DFT results

| formula | symmetry | case | functional | result |
|---|---|---|---|---|
| AlCuGe₂N₄ | Pc, #7 | - | r2SCAN meta-GGA | mass per unit volume 5.54 g/cm3; energy relative to the most stable decomposition products 61 meV/atom; cohesive energy per atom 4.74 eV/atom |
| OsRu₃Zr₂Si₂ | Pn-3m, #224 | - | r2SCAN meta-GGA | mass per unit volume 10.26 g/cm3; energy relative to the most stable decomposition products 64 meV/atom; cohesive energy per atom 6.67 eV/atom |
| Sr₃B₃N₄SCl | Cmc2₁, #36 | - | a learned potential, on slabs that it relaxed and DFT didn't | area-weighted surface energy of the Wulff shape (MLIP-relaxed slabs, no DFT relaxation) 0.47 J/m²; surface area share of the dominant form in the equilibrium morphology (slabs relaxed by ML potential, not DFT) 46 %; Wulff shape flatness (MLIP-relaxed slabs, no DFT relaxation) 1.33; Wulff shape elongation (MLIP-relaxed slabs, no DFT relaxation) 2.58; Wulff particle sphericity Ψ (surface slabs relaxed by a machine-learning force field, not DFT) 0.76 |
| Ni₆MoSi | Fm-3m, #225 | (211) facet | r2SCAN meta-GGA | surface formation energy 2.26 J/m² |
| KVO3 | Pbcm | - | r2SCAN meta-GGA | stabilization energy due to electron self-trapping 0.68 eV; energy of the self-trapped electron level below the conduction band edge 1.67 eV; E_CBM − E_level for an electron self-trapped on vanadium 1.67 eV |
| Zr3Ru4Bi | P4/mmm | (113) surface | r2SCAN+rVV10 | work function Φ 3.88 eV |
| Zn₂PbO₄ | Cmmm, #65 | - | r2SCAN+U | computed band gap 1.25 eV |
| Al₂Ni₆Zr₃ | P-6m2, #187 | - | r2SCAN meta-GGA | mass per unit volume 7.12 g/cm3; energy relative to the most stable decomposition products 61 meV/atom; cohesive energy per atom 5.25 eV/atom; Fermi-level density of states 0.75 per eV per atom |